{"formula": "S-decorated O vacancy near the interface of amorphous SiO2 on amorphous InGaZnO4 (interface model 2)", "case": "3.2 Å from interface 1 on the amorphous InGaZnO4 side", "xc": "HSE06 hybrid DFT", "remark": "one site in one model; a nearby site is lower; a lower state of another sort isn't counted; a lower structure may be missing; not checked against measurements", "Eb(S) at EF = EV of a-InGaZnO4 (vs. free S atom, Eb > 0 means bound) [eV]": 0.36, "binding energy Eb referenced to an isolated S atom, positive for a bound state, for the Fermi level at the middle of the amorphous InGaZnO4 band gap [eV]": 2.99}